Calculated properties

We ran RPBE-D3//r2SCAN+rVV10 on AlHMe2 adsorbed on Si(100)-(2×1), with one Cl on each dimer atom (coverage 0.85 per nm², reacted: split into AlCH4Cl (with Cl from the surface, on Cl) and CH3 (on Si), 1 Al-C bond opened) (remark: not checked against measurements; counts from the monomer, though the vapour can be largely dimers; other products may be lower) and found that its reactive adsorption energy from the gas (negative if exothermic) is -1.22 eV. When adsorbed CH2 on amorphous HfO2 at an OH coverage of 6.7 groups per nm² (coverage 0.84 per nm², reacted: CH3 (with H from the surface, on O)) is calculated with rev-vdW-DF2//r2SCAN+rVV10 (remark: not checked against measurements; one small patch, and a learned potential made the glass; other products may be lower), the reactive adsorption energy from the gas (negative if exothermic) is -4.09 eV. When acetone adsorbed on α-cristobalite SiO2(101) with 2.4 OSiMe3 and 2.4 OH per nm² (coverage 0.61 per nm², reacted: C4H9O (with CH3 from the surface, on Si)) is calculated with rev-vdW-DF2//r2SCAN+rVV10 (remark: not checked against measurements; one of several forms of this termination; other products may be lower), the reactive adsorption energy from the gas (negative if exothermic) is -1.62 eV.